Computed values

According to GGA-PBE, Ge2SeS [P4/mmm] has a bulk modulus of 61 GPa.

According to GGA-PBEsol, PdMg2 [Fm-3m] has a volume of 20 Å³ per atom.